Computed values

Within DFT (r2SCAN), Ni at the Σ9 (221)[1-10] symmetric tilt grain boundary in fcc Ag (substituting for Ag 0.6 Å from the boundary plane, one solute atom per 0.76 nm²) (remark: this method missed its lab check) is found to have a segregation energy from a substitutional site in bulk Ag (negative if bound) of -0.05 eV.